Simulation summary

## bare (0001) face of alpha-phase Al2O3, reaction AlCl3(N2H4)2* + 3 H* (on O) → Al vacancy holding 3 H + AlCl3(N2H4)2(g) at a top Al atom (originally bonded to 3 O), A = 1.37 nm² per surface cell
ωB97M-V//r2SCAN+rVV10 results
remark: not checked against measurements; a state may be metastable
energy to desorb the etch product: 3.96 eV